DFT results

orthorhombic Ti2CuAl intermetallic (Pmmm) by DFT-PBEsol → shear sound speed (polycrystalline) 3.277 km/s, Debye temperature from elastic constants 445.2 K
orthorhombic MgZnO2 (magnesium zinc oxide) (Cmmm), (100) slab, 15.5 Å thick film by SevenNet-l3i5 (machine-learned potential) → surface energy σ 2.57 J/m²